otherwise hydrogen-terminated Si(110) surface, band of the rock of SiH3 bonded to Si (2 modes per cell) at the reacting site after the step Si2H6(g) → Si2H5* + H* (at two bonded surface atoms (bare Si and bare Si)), cell covering 1.3 square nanometres by r2SCAN+rVV10 (remark: the product may have lower forms) => harmonic vibrational frequency of the band's lowest mode 506 cm^-1, harmonic wave number of the uppermost mode in the band 519 cm^-1, harmonic IR band position for out-of-plane polarization 506 cm^-1, harmonic frequency for in-plane polarization 513 cm^-1